Computed values

Within PBEsol on r2SCAN+rVV10 geometries, a free-standing (011) film of 8 cation layers cut from polar orthorhombic (Pca21) HfO2 (polar axis c, with 3 HCl taken up on each face per 37 Å² cell) (remark: not checked against measurements; includes the effect of the field from its faces' net charge; it may have no barrier to the lower form; only metastable) is found to have a surface excess energy per unit area relative to the parent crystal and gaseous HCl at 0 K, averaged over both sides of -0.016 J/m² and an energy with respect to the bulk monoclinic (P21/c) phase and isolated HCl at 0 K of 55.4 meV per cation. Within HSE06 on r2SCAN+rVV10 geometries, a slab model of the tetragonal Hf₀.₅Zr₀.₅O₂ (110) surface (P42/nmc, free-standing, 7 cation layers) (indexed on a 3.6 × 3.6 × 5.2 Å cell, Hf and Zr in alternate planes, bare) (remark: not checked against measurements; the film left that phase as it relaxed, and what it became depends on the search) is found to have a slab energy in excess of the bulk crystal divided by the total area of both surfaces of 1.111 J/m², a total energy relative to the bulk m-phase (P21/c) of 384.5 meV per cation and an unsigned vacuum potential jump ΔV_vac between opposite faces of 0.11 eV. Within HSE06 on r2SCAN+rVV10 geometries, an M-phase (P21/c) ZrO₂ (001) film with 2 layers of metal ions and vacuum on both sides (in-plane lattice relaxed, with areas as cut, bare) (remark: not checked against measurements; the film left that phase as it relaxed, and what it became depends on the search) is found to have a slab energy in excess of the bulk crystal divided by the total area of both surfaces of 0.675 J/m², a total energy relative to the bulk m-phase (P21/c) of 565.7 meV per cation and an unsigned vacuum potential jump ΔV_vac between opposite faces of 0.00 eV.